Calculations on barium zinc oxide [P3121, #152] (under uniaxial strain of -1% in the [1-100] direction) with rigid-ion Morse (force field) (remark: without LO-TO splitting) yield a highest optical phonon frequency at Γ of 722 1/cm.
With PET-OMAD-S (machine-learned potential), we obtain for TaNb5As2P4 [Imm2, #44] ((001) in-plane biaxial strain of -2%) (remark: without LO-TO splitting) a highest optical phonon frequency at Γ of 389 1/cm.